Cs2NbF6 in Cmcm by HSE06 -> calculated band gap Eg 2.39 eV
Sr2MnCrCmO7 in I4mm by r²SCAN+U -> Mn local moment 2.86 μ_B, Cr local moment -2.15 μ_B, local magnetic moment on Cm 6.64 μ_B
Ca3 Ce2 P6 Pu1 in C2/m by r2SCAN -> Pu–P nearest-neighbor distance 2.81 angstrom, Ce–P nearest-neighbor distance 2.84 angstrom, Ca–P nearest-neighbor distance 2.97 angstrom
In1 S4 Y6 in Cmcm by HSE06 -> calculated SOC-corrected band gap 0.00 eV